Calculated properties

Mg2Rh3Si [P4132]
functional: r2SCAN
ρ: 7.01 g/cc
energy relative to competing phases: 187 meV atom⁻¹
cohesive energy of the solid: 4.64 eV/atom
density of states at the Fermi level: 0.59 per eV per atom

ordered In₀.₅Al₀.₅N(100) surface [Pmc2₁, #26]
functional: r2SCAN
surface energy: 1.85 J m-2

NbHfC₂ [R-3m, #166]
functional: r2SCAN+rVV10
rigidity modulus: 211 GPa
elastic modulus (E): 508 GPa

NiSbS₃ [C2/m, #12]
functional: r2SCAN
rigidity modulus: 21 GPa
elastic modulus (E): 53 GPa

Ni₇CoSi₈(110) surface [P-1, #2], no spin
functional: r2SCAN
work function Φ: 5.16 eV

ScBr₃ [R-3, #148]
functional: TASK
calculated E_g^dir − E_g (TASK): 0.15 eV

Hf₂CN [R-3m, #166]
functional: r2SCAN+rVV10
ΔH_f: -1.62 eV/atom

CaZnSi3O8 [P-1], interstitial H
functional: the study of a defect (r2SCAN, against HSE06's band edges)
ΔE_f of the defect at midgap under optimal growth conditions for its formation: 0.98 eV